Simulation summary

mBEEF gives PbFCl-type lanthanum fluoride selenide a CBM effective mass of 0.56 m_e.
DFT-LDA gives orthorhombic Ge2KLaO6 (Imm2, #44) a CBM effective mass of 0.34 m_e.
TASK gives InGa5Sb6 (P3m1) a CBM effective mass of 0.03 m_e.
r2SCAN meta-GGA predicts that LiSr2AgO4 (P4/mmm) has a CBM effective mass of 1.09 m_e.
WC gives rhombohedral LaNaTe2 (R3m, #160) a CBM effective mass of 0.59 m_e.
TASK gives Be2Si2P3Sb (C2) a CBM effective mass of 0.28 m_e.
r2SCAN meta-GGA predicts that CuSiAsO (R3m) has a CBM effective mass of 0.28 m_e.
AK13 gives trigonal Al2Cu3O6Sc (P-3m1, #164) a CBM effective mass of 0.76 m_e.
r2SCAN meta-GGA predicts that trigonal Cd3S5SeZn3 (P3m1, #156) has a CBM effective mass of 0.16 m_e.
MS-PBEl predicts that Zn3Ga3Te2SeI3 (P31m) has a CBM effective mass of 0.15 m_e.
DFT (PBEsol) gives tetragonal LaNb2O8Y (I-4, #82) (remark: doubtful) a CBM effective mass of 2.91 m_e.
r²SCAN+SOC gives Na2PdClBr3 (Amm2) a CBM effective mass of 0.64 m_e.
TASK predicts that orthorhombic H5KMgNa2 (Immm, #71) has a CBM effective mass of 0.61 m_e.
mTASK gives cubic BiK2Na (F-43m, #216) a CBM effective mass of 0.24 m_e.
BLYP predicts that monoclinic AlAs2Ga2P (Cm, #8) has a CBM effective mass of 0.05 m_e.
TASK predicts that CdHgZn2Te4 (I-4) has a CBM effective mass of 0.11 m_e.